DFT results

Within r²SCAN, with independent particles, HfZr2Ni in Cmcm is found to have a film's extinction coefficient k at 365 nm of 2.81 and a film's refractive index n at 365 nm of 2.22. Within r²SCAN+rVV10 with the gap of HSE06, with independent particles, InGa3Sb4 in P-43m is found to have a film's extinction coefficient k at 365 nm of 1.81 and a film's refractive index n at 365 nm of 4.07. Rb2Cr3Te6 in C2/m was studied in r²SCAN, with independent particles, where its film's extinction coefficient k at 365 nm equals 1.34 and its film's refractive index n at 365 nm equals 2.63. Within r²SCAN, with independent particles, Sc3SbSe2 in C2/c is found to have a film's extinction coefficient k at 365 nm of 1.62 and a film's refractive index n at 365 nm of 2.51. Within r²SCAN with the gap of HSE06, with independent particles, Gd3BiO3 in C2/m is found to have a film's extinction coefficient k at 365 nm of 1.43 and a film's refractive index n at 365 nm of 2.77. Within r²SCAN, with independent particles, PdAg4 in C2/m is found to have a film's extinction coefficient k at 365 nm of 2.12 and a film's refractive index n at 365 nm of 1.24. Nb4CrSi3 in I4/mcm was studied in r²SCAN, with independent particles, where its film's extinction coefficient k at 365 nm equals 2.72 and its film's refractive index n at 365 nm equals 2.98. Within r²SCAN, with independent particles, GeSe2 in P-3m1 is found to have a film's extinction coefficient k at 365 nm of 1.65 and a film's refractive index n at 365 nm of 3.19. Within r²SCAN, with independent particles, Ba4InBi4 in P42/nmc is found to have a film's extinction coefficient k at 365 nm of 1.71 and a film's refractive index n at 365 nm of 2.76. Sr2Ta2O7 in Cmcm was studied in r²SCAN with the gap of HSE06, with independent particles, where its film's extinction coefficient k at 365 nm equals 0.00 and its film's refractive index n at 365 nm equals 2.11. Within r²SCAN+U with the gap of HSE06, with independent particles, CaVO2 in R-3m is found to have a film's extinction coefficient k at 365 nm of 0.03 and a film's refractive index n at 365 nm of 2.48. Within r²SCAN, with independent particles, TiPd2 in I4/mmm is found to have a film's extinction coefficient k at 365 nm of 3.82 and a film's refractive index n at 365 nm of 3.41. Ag2CuFeO4 in P2/m was studied in r²SCAN+U with the gap of HSE06, with independent particles, where its film's extinction coefficient k at 365 nm equals 1.07 and its film's refractive index n at 365 nm equals 2.62. Within r²SCAN, with independent particles, orthorhombic SrIrO3 is found to have a film's extinction coefficient k at 365 nm of 1.15 and a film's refractive index n at 365 nm of 1.68. Within r²SCAN, with independent particles, B2 IrAl is found to have a film's extinction coefficient k at 365 nm of 1.93 and a film's refractive index n at 365 nm of 2.86. Within r²SCAN, with independent particles, SmGaSb2 in C2221 is found to have a film's extinction coefficient k at 365 nm of 3.05 and a film's refractive index n at 365 nm of 2.98.